With MS-PBEl, we obtain for ZrPtGe (Pnma) (remark: doubtful: it includes the strain energy of another functional's geometry) an E_form of -1.11 eV per atom.
Calculations on a neutral Cu-on-Te antisite defect (Cu(Te)) in a sheet of Cu2TeCl6 (supercell size: 36 atoms) with GGA-PBEsol yield a WF of 6.14 eV.
With r²SCAN, we obtain for a neutral Ga-on-Al antisite defect (Ga(Al)) (site 3 of 7) in GaAl7As4Sb4 (R3m) (supercell size: 48 atoms) an average outward displacement of the defect's nearest neighbors of -0.007 Å and a greatest distance moved by any host atom of 0.016 Å.
With r2SCAN+rVV10, we obtain for a Zn dopant on a Ca site (Zn(Ca)) in calcium fluoride (Fm-3m) (1 of 8 replaced) a substitutional energy of 5.64 eV.
With GGA-PBEsol, we obtain for a neutral La-on-Pt antisite defect (La(Pt)) (site 2 of 3) in La2Pt4Zn3Al (P-4m2) (30-atom simulation cell, with respect to the elemental phases) a ΔEf of 2.11 eV.
With vdW-DF3-opt2, we obtain for the (11-20) facet of Rb2LiCoCl6 (P-3m1) (10.3 Å thick film) an E_vac − E_VBM of 5.95 eV.
With rev-vdW-DF2, we obtain for a Ca dopant on a Sb site (Ca(Sb)) (3-fold site) in Sb2AsS2 (C2/m) (1 of 12 replaced) a substitutional energy of -2.26 eV.
With SevenNet-0 (machine-learned potential), we obtain for the (100) facet of TaCo2Ni (I-4m2) (9.0 Å thick film) a surface formation energy of 2.10 J/m^2.
Calculations on Ni7Cu3 (C2/m) with r²SCAN yield an average volume per atom of 10.7 A^3/atom.
With rVV10, we obtain for a Mg dopant on an As site (Mg(As)) in AsP (P21/m) (1 of 16 replaced) an electronic DOS in a window of about ±0.4 eV centered on the Fermi energy of 0.197 states/eV per atom.
With LDA, we obtain for an As dopant on a P site (As(P)) in Hg2SnSiP4 (I-4) (1 of 16 replaced) a calculated max. energy gap near EF of 0.265 eV and a calculated E_gap (HOMO-LUMO) of 0.265 eV.
Calculations on Y6GaTe5 (C2/m) with r²SCAN yield an electronic DOS in a window of about ±0.4 eV centered on the Fermi energy of 0.418 states/eV per atom.
With PET-OMat-S (machine-learned potential), we obtain for a neutral vacancy on the Ge sublattice (V(Ge)) (site 2 of 2) in Hf2Ge (P-62m) (Ge-rich case, periodic cell with 27 atoms) a ΔEf of 3.35 eV.
With PET-OMAD-S (machine-learned potential), we obtain for the (100) surface of Ag3PTe4 (Pmn21) (8.7 Å film) a surface formation energy of 0.20 J/m^2.
With r2SCAN+D3(BJ), we obtain for the (100) facet of Au4In (I4/m) (6.6 Å thick film) a WF of 4.67 eV.
Calculations on MoNiB2 (P21/m) with OFR2 (remark: doubtful: it includes the strain energy of another functional's geometry) yield an E_form of -0.37 eV per atom.
With r²SCAN, we obtain for a neutral vacancy on the Ag sublattice (V(Ag)) in Pd4Ag2Cu3 (C2/m) (36-atom simulation cell, with respect to the elemental phases) a ΔEf of 1.39 eV.
With r2SCAN+D3(BJ), we obtain for Hf3TaSe4Te4 (Cm) an average interlayer distance d of 6.586 Å.
Calculations on the (010) facet of TiNi2CuAl2 (Amm2) (4.2 Å thick film) with LDA yield an electronic DOS in a window of about ±0.2 eV centered on the Fermi energy of 0.885 states/eV per atom.
Calculations on a neutral C interstitial in MgPt2Si2 (C2/m) (30-atom cell) with GGA-PBEsol yield an electronic DOS in a window of about ±0.4 eV centered on the Fermi energy of 0.264 states/eV per atom.
Calculations on LuPtAl (Pnma) with HSEsol+SOC yield an electronic DOS in a window of about ±0.4 eV centered on the Fermi energy of 0.354 states/eV per atom.
Calculations on an Ir dopant on a Ta site (Ir(Ta)) in D022 tantalum trialuminide (1 of 9 replaced) with MS-PBEl (remark: doubtful: it includes the strain energy of another functional's geometry) yield a substitutional energy of -0.12 eV.
With r²SCAN, we obtain for a neutral Hf-on-Nb antisite (site 1 of 3) in HfNb3WC5 (R3m) (40-atom cell, from the pure elements) a ΔEf of -1.20 eV.
With GGA-PBEsol, we obtain for the (110) facet of Na3BrI2 (I4/mmm) (12.6 Å thick film) an electron affinity (EA) of 2.25 eV.